With DFT (r2SCAN), we obtain for interstitial hydrogen in amorphous indium silicon oxide (In:Si = 5:1) (remark: a learned potential made the glass; not checked against measurements; the RPA puts such levels lower in energy) a (+1/-1) transition level standard deviation over samples (most stable site per charge, only hydride configurations in the -1 state) of 0.14 eV.
Calculations on interstitial H in amorphous In-W oxide (In:W = 14:1) with HSE06 (relaxed in HSE06) (remark: a learned potential made the glass; not checked against measurements; the RPA puts such levels lower in energy; single trapped electrons weren't searched, and may be lower in hybrids) yield a (+1/-1) transition level standard deviation over samples (most stable site per charge, only hydride configurations in the -1 state) of 0.17 eV.
Calculations on interstitial hydrogen in amorphous gallium zinc oxide (Ga:Zn = 1:5) with DFT (r2SCAN) (remark: a learned potential made the glass; not checked against measurements; the RPA puts such levels lower in energy) yield a (+1/-1) transition level standard deviation over samples (most stable site per charge, only hydride configurations in the -1 state) of 0.13 eV.